1. rutile GeO2 in P42/mnm, As on Ge's site next to Si on Ge's site, in its lowest form at each charge: DD-r²SCAN (remark: its two charges lie on unlike sites or axes; not checked against measurements) (1+/1-) level relative to the valence band maximum 4.48 eV, pressure coefficient of ε(+1/-1) − E_V 34 meV/GPa, rate of change with pressure of E_C − E_T for the (+1/-1) level 18 meV/GPa
2. wurtzite GaN in P63mc, B on Ga's site next to Fe on Ga's site, net spin 4 μB at charge +1 and 5 μB at charge 0: HSE06 (remark: may be a broken-symmetry spin state) (1+/0) level relative to the valence band maximum 0.25 eV, (1+/0) level's depth below the conduction band minimum 2.96 eV
3. Al8SbAs7 in F-43m, #216, Pb_Al, ordered alloy, 16e, As×4 at 2.48 Å on average: DD-RSH-CAM (remark: spin-orbit coupling matters here, and is left out; a charge may not be stable; this method missed its lab check) (0/1-) level relative to the valence band maximum 1.71 eV, (0/1-) level's depth below the conduction band minimum 0.07 eV
4. additional Ta atom in organosilicate glass (SiCOH) with a 25% fraction of CH2 bridging groups, averaged over the lowest-energy site in each cell: r²SCAN+rVV10 on r²SCAN geometries (remark: not checked against measurements; the glass is a bond-switching model) (3+/2+) level relative to the valence band maximum 0.20 eV, (2+/1+) level relative to the valence band maximum 0.82 eV, (1+/0) level relative to the valence band maximum 2.67 eV
5. InAl3As4 in P-43m, #215, Zn_i, ordered alloy: r²SCAN with HSE06 band edges (remark: a lower state may be missing) (2+/0) level relative to the valence band maximum 1.32 eV, (2+/0) level's depth below the conduction band minimum 0.83 eV
6. disilicon dinitride oxide in Cmc21, #36, C_N–P_Si complex, lowest-energy configuration for each charge state: DD-r²SCAN (remark: the pair may not be bound; not checked against measurements) (0/2-) level relative to the valence band maximum 6.68 eV, pressure coefficient of ε(0/-2) − E_V 48 meV/GPa, rate of change with pressure of E_C − E_T for the (0/-2) level 15 meV/GPa
7. isolated Rh atom dissolved interstitially in an amorphous Si-rich SiN:H dielectric (H atomic fraction 13%), averaged over the lowest-energy site in each cell: r²SCAN+rVV10 on r²SCAN geometries (remark: not checked against measurements; the glass is a bond-switching model; a charge between them is left out, as it didn't stay on the guest; inside a band) (3+/1+) level relative to the valence band maximum -0.43 eV
8. 4H-silicon carbide, B_C–V_Si complex, at the hexagonal Si site and the quasi-cubic C site, total magnetic moment 1 μB (charge +2) and 0 μB (charge +1), metastable state of charge +1: r2SCAN (remark: it has rearranged away from the named sites; a lower state was found; one charge is never the lowest (negative U); the same atoms are lower as another defect; this method missed its lab check) (2+/1+) level relative to the valence band maximum 0.96 eV, (2+/1+) level's depth below the conduction band minimum 1.65 eV
9. baddeleyite (zirconium dioxide), Zr_i, total magnetic moment 0 μB for q = +2 and 1 μB for q = +1: HISS (remark: this method missed its lab check) (2+/1+) level relative to the valence band maximum 4.68 eV, (2+/1+) level's depth below the conduction band minimum 1.46 eV
10. gallium(III) phosphide, Ti_Ga, total magnetic moment 1 μB for q = 0 and 2 μB for q = -1: HISS (remark: this method missed its lab check) (0/1-) level relative to the valence band maximum 1.64 eV, (0/1-) level's depth below the conduction band minimum 0.90 eV; vs experiment: GaP (F-43m): defect level below the conduction band 0.5 eV (for Ti, acceptor, substitutional, DLTS and DLOS)
11. indium(III) phosphide, P_i, total magnetic moment 1 μB for q = 0 and 0 μB for q = -1: HISS (remark: this method missed its lab check) (0/1-) level relative to the valence band maximum 1.52 eV, (0/1-) level's depth below the conduction band minimum 0.21 eV
12. monoclinic gallium(III) oxide, Ca_Ga–Ga_i complex, lowest-energy configuration for each charge state: DD-r²SCAN (remark: not checked against measurements) (2+/0) level relative to the valence band maximum 4.89 eV, pressure coefficient of ε(+2/0) − E_V 41 meV/GPa, rate of change with pressure of E_C − E_T for the (+2/0) level 4 meV/GPa
13. an extra Pt atom in amorphous Si3N4, mean over cells' lowest sites: HSE06 on r²SCAN geometries (remark: not checked against measurements; a learned potential made the glass; the guest binds to a flaw of the glass in some cells) (2+/0) level relative to the valence band maximum 1.29 eV
14. rutile magnesium fluoride in P42/mnm, #136, Pt_i: r²SCAN with HSE06 band edges (remark: a lower state may be missing; spin-orbit coupling matters here, and is left out; less sure for a partly filled d or f shell; an unsure finite-size correction; the host's gap may be too narrow) (3+/2+) level relative to the valence band maximum 1.97 eV, (3+/2+) level's depth below the conduction band minimum 7.50 eV, (2+/1+) level relative to the valence band maximum 3.85 eV, (2+/1+) level's depth below the conduction band minimum 5.62 eV
15. HZO in Pc, #7, Sc_Hf–V_O complex, on the O sublattice with 2 Hf and 2 Zr neighbours, average bond length 2.19 Å, total magnetization 1 μB for q = 0 and 0 μB for q = -1, in a metastable structure at q = 0: HSE06 (0/1-) level relative to the valence band maximum 4.09 eV, (0/1-) level's depth below the conduction band minimum 1.53 eV
16. diamond (carbon), Al_C–Sn_C complex, lowest-energy configuration for each charge state: r2SCAN (1+/0) level relative to the valence band maximum 2.64 eV, pressure coefficient of ε(+1/0) − E_V 10 meV/GPa, rate of change with pressure of E_C − E_T for the (+1/0) level -5 meV/GPa
17. gallium(III) arsenide, Ga_As–H_i complex, total magnetic moment 1 μB for q = 0 and 0 μB for q = -1: r2SCAN (remark: this method missed its lab check) (0/1-) level relative to the valence band maximum 0.30 eV, (0/1-) level's depth below the conduction band minimum 0.66 eV
18. Al4Sb3As in P-43m, #215, Ir_Al, ordered alloy: G0W0 from r²SCAN + r²SCAN+rVV10 relaxation energies (remark: spin-orbit coupling matters here, and is left out; less sure for a partly filled d or f shell; a charge may not be stable; a lower state may be missing; not converged with the cell's size; not checked against measurements) (2+/1+) level relative to the valence band maximum 0.08 eV
19. ScAl7N8 in Cm, Nb on Al's site, an ordered alloy, on the 2a site with 4 N neighbours at a mean 1.91 Å: HSE06 (remark: less sure for a partly filled d or f shell; the host's gap may be too narrow) (2+/1+) level relative to the valence band maximum 2.83 eV, (2+/1+) level's depth below the conduction band minimum 2.52 eV, (1+/0) level relative to the valence band maximum 3.50 eV, (1+/0) level's depth below the conduction band minimum 1.85 eV, (0/1-) level relative to the valence band maximum 4.74 eV, (0/1-) level's depth below the conduction band minimum 0.61 eV
20. zinc-blende ZnS in F-43m, Ag on Zn's site, in its lowest form at each charge: DD-r²SCAN (remark: not checked against measurements) (1+/0) level relative to the valence band maximum 0.19 eV, pressure coefficient of ε(+1/0) − E_V -11 meV/GPa, rate of change with pressure of E_C − E_T for the (+1/0) level 72 meV/GPa
21. additional tungsten atom in an a-C:H matrix with 36 atomic percent hydrogen, averaged over the lowest-energy site in each cell: PBEsol on r²SCAN geometries (remark: not checked against measurements; the glass is a bond-switching model; an electronic state is unsure) (1+/0) level relative to the valence band maximum 0.05 eV
22. Ag_Mo defect in a free-standing 2H-MoSe2 monolayer: r²SCAN+rVV10 with spin–orbit coupling (remark: such values missed their lab check) (1-/2-) level relative to the valence band maximum 1.89 eV, (1-/2-) level's depth below the conduction band minimum -0.43 eV, (-1/-2) transition level referenced to vacuum -3.59 eV
23. magnesia, Os_Mg, total magnetic moment 3 μB for q = +3 and 2 μB for q = +2: DD-r²SCAN (3+/2+) level relative to the valence band maximum 2.40 eV, (3+/2+) level's depth below the conduction band minimum 6.23 eV
24. Al7BN8 in Cm, #8, C_N, ordered alloy structure, 2a position with a local environment of 1 B and 3 Al, site–neighbour distances averaging 1.83 Å: r²SCAN with HSE06 band edges (remark: an unsure finite-size correction; the host's gap may be too narrow; this method missed its lab check) (5+/3+) level relative to the valence band maximum 0.42 eV, (5+/3+) level's depth below the conduction band minimum 4.67 eV
25. zircon (ZrSiO4), La_Zr–Y_Zr complex, lowest-energy configuration for each charge state: HSE06 (remark: not checked against measurements) (0/1-) level relative to the valence band maximum 0.46 eV, pressure coefficient of ε(0/-1) − E_V -3 meV/GPa, rate of change with pressure of E_C − E_T for the (0/-1) level 31 meV/GPa
26. an adatom of Cl on free-standing monolayer MoS2 (2H) under 4% biaxial tension: dielectric-dependent range-separated hybrid r²SCAN (remark: such values missed their lab check) (1+/0) level relative to the valence band maximum 0.56 eV, (1+/0) level's depth below the conduction band minimum 1.19 eV, (+1/0) transition level referenced to vacuum -5.80 eV, (0/1-) level relative to the valence band maximum 1.36 eV, (0/1-) level's depth below the conduction band minimum 0.39 eV, (0/-1) transition level referenced to vacuum -5.00 eV
27. aluminum nitride, C_N–V_Al complex, spin state with total moment 0 μB for defect charge 0 and 1 μB for defect charge -1, metastable form of the defect at charge 0: r2SCAN (remark: one charge is never the lowest (negative U); the same atoms are lower as another defect; a lower electronic state was found; this method missed its lab check) (0/1-) level relative to the valence band maximum 0.51 eV, (0/1-) level's depth below the conduction band minimum 4.40 eV
28. additional cobalt atom in an a-C:H matrix with 36 atomic percent hydrogen, averaged over the lowest-energy site in each cell: HSE06 on r²SCAN geometries (remark: not checked against measurements; the glass is a bond-switching model; an electronic state is unsure; charge or spin leaves the guest in some cells) (0/1-) level relative to the valence band maximum 2.51 eV
29. zinc(II) selenide, V_Zn, spin state with total moment 0 μB for defect charge 0 and 1 μB for defect charge -1, metastable form of the defect at charge -1: HSE06 (0/1-) level relative to the valence band maximum 0.63 eV, (0/1-) level's depth below the conduction band minimum 1.79 eV
30. monoclinic hafnia, Nb_Hf–Si_Hf complex, lowest-energy configuration for each charge state: HSE06 (remark: not checked against measurements) (1+/0) level relative to the valence band maximum 4.06 eV, pressure coefficient of ε(+1/0) − E_V 23 meV/GPa, rate of change with pressure of E_C − E_T for the (+1/0) level -22 meV/GPa
31. wurtzite beryllia, Er_Be: DD-RSH-CAM (remark: the host's gap may be too wide; this method missed its lab check; 4f levels left out) (0/1-) level relative to the valence band maximum 9.63 eV, (0/1-) level's depth below the conduction band minimum 2.04 eV
32. BN in F-43m, interstitial Au: G0W0 from r²SCAN + r²SCAN relaxation energies (remark: a lower state may be missing; not converged with the cell's size; spin-orbit coupling matters here, and is left out; less sure for a partly filled d or f shell; the host's gap may be too narrow; the guest may have taken a host atom's site; not checked against measurements) (1+/1-) level relative to the valence band maximum 3.35 eV